Simulation summary

| Compound | Symmetry | Case | measured | Functional | Remark | Result |
|---|---|---|---|---|---|---|
| monoclinic NaB₂F₇ | Pc, #7 | - | - | r²SCAN | - | shear elastic modulus 5.3 GPa |
| AuCu3-type ThSn3 | Pm-3m | - | band gap 0 eV (L1_2, a metal, no gap) | r²SCAN | - | computed band-gap energy 0.00 eV |
| rhombohedral FeF3 | R-3c | - | ordered moment 4.45 μB (rhombohedral, for Fe, neutron diffraction), saturation magnetisation 0.004 T (300 K, weak net moment of antiferromagnet) | r2SCAN+rVV10 | - | max. atomic moment 3.98 Bohr magnetons; magnetization 0.00 T; lowest energy among non-FM spin configurations, referenced to FM -180 meV per magnetic atom |
| Tl3SbS3 | R3m | - | - | r²SCAN | - | r2SCAN electronic dielectric constant 8.13 |
| Li4Mo5O10 | C2/m | - | - | r2SCAN+U | - | max. atomic moment 1.70 Bohr magnetons; magnetization 0.00 T |
| rhombohedral Mg₂HfTiN₄ | R3̄m, #166 | - | - | HSE | - | ΔHf -1.45 eV atom⁻¹ |
| CuMnO2 | C2/m | - | density 5.49 g/cm³ (crednerite, calculated from cell) | r²SCAN | - | density 5.54 g cm⁻³; signed distance to the hull of all other phases (positive above) 22 meV atom⁻¹; cohesive energy of the solid 4.70 eV atom⁻¹; density of states at the Fermi energy 0.07 per eV per atom |
| monoclinic KNiO₂ | C2/m, #12 | gap: own, wavelength: 589, thickness: 500 | - | r2SCAN+U with independent particles and r2SCAN+U's gap | - | polarization-dependent absorption edge shift 0.08 eV; abs. coeff. (589 nm) 1.47 per μm; photovoltaic efficiency limit for an absorber thickness of 500 nm 21.9 %; ε∞ (IPA) 6.08 |
| tetragonal Y₂CdGe₂ | P4/mbm, #127 | - | - | r²SCAN | - | magnetic moment per atom 0.00 μ_B/atom |
| cubic Mn₄Co₃Ir₅Ga₄ | P4̄3m, #215 | - | - | r²SCAN | - | density 12.74 g cm⁻³; cohesive energy of the solid 5.06 eV atom⁻¹; density of states at the Fermi energy 0.265 per eV per atom |
| hexagonal LiSrH₃ (strontium lithium hydride) | P6₃/mmc, #194 | - | - | G₀W₀@r2SCAN | - | lowest direct QP gap from one-shot GW starting from r2SCAN 4.49 eV; lowest direct bandgap relative to the fundamental bandgap (one-shot GW from r2SCAN) 0.00 eV |
| CsTiCl4 | P4/mbm | - | - | r2SCAN+U+rVV10 | the magnetic order is undecided | magnetic moment per atom 0.17 μ_B/atom |